| Formula | Space group | System | Method | Remark | Result |
|---|---|---|---|---|---|
| Hf2Si | I4/mcm | interstitial Hf | r2SCAN | not checked against measurements; a lower path may exist | saddle-point volume minus initial-state volume for a jump along c 2.6 Å3; Vineyard attempt frequency along c 0.56 THz; absolute value of the imaginary vibrational frequency at the transition state for the jump along the c axis 0.5 THz |
| ZrSi2 | Cmcm | Si on Zr's site paired with one Zr vacancy | r2SCAN | not checked against measurements; a lower path may exist | pressure derivative of the migration enthalpy, ∂H_m/∂p, for hops along b 16.8 Å3; effective attempt frequency ν* from the Vineyard formula, b direction 140 THz; magnitude of the imaginary frequency at the saddle point along b 2.9 THz |
| orthorhombic RhSi (rhodium monosilicide) | Pnma, orthorhombic | point defect V_Si | r2SCAN | not checked against measurements | saddle-point volume minus initial-state volume for a jump along c 4.5 Å3; Vineyard attempt frequency along c 3.5 THz; absolute value of the imaginary vibrational frequency at the transition state for the jump along the c axis 2.4 THz |
| orthorhombic CaSi (calcium monosilicide) | Cmcm, orthorhombic | Si_Ca–V_Ca defect complex | r2SCAN | not checked against measurements; a lower path may exist; uses lower magnetic states in which it wasn't relaxed | migration volume along a 3.0 Å3; ν_0 (Vineyard), a-axis hop 7.0 THz; absolute value of the saddle-point imaginary phonon frequency for diffusion along a 2.8 THz |
| orthorhombic HfSi2 (hafnium disilicide) | Cmcm, orthorhombic | point defect V_Si | r2SCAN | not checked against measurements | pressure derivative of the migration enthalpy, ∂H_m/∂p, for hops along b 4.3 Å3; effective attempt frequency ν* from the Vineyard formula, b direction 10 THz; magnitude of the imaginary frequency at the saddle point along b 4.7 THz |
| tetragonal Al3Ti (titanium trialuminide) | I4/mmm, tetragonal | point defect Al_i, Al3Ti-type structure | r2SCAN | not checked against measurements | pressure derivative of the migration enthalpy, ∂H_m/∂p, for jumps within the basal plane 3.2 Å3; ν* (Vineyard), ⊥ c 3.9 THz; unstable-mode frequency (magnitude) at the saddle point for a jump in the ab plane 3.8 THz |
| ZrSi | Cmcm | interstitial Si | r2SCAN | not checked against measurements | migration volume along a 4.4 Å3; ν_0 (Vineyard), a-axis hop 5.2 THz; absolute value of the saddle-point imaginary phonon frequency for diffusion along a 2.9 THz |
| orthorhombic Al3Ni | Pnma, orthorhombic | point defect V_Al | r2SCAN | not checked against measurements | saddle-point volume minus initial-state volume for a jump along c -2.6 Å3; Vineyard attempt frequency along c 32 THz; absolute value of the imaginary vibrational frequency at the transition state for the jump along the c axis 2.7 THz |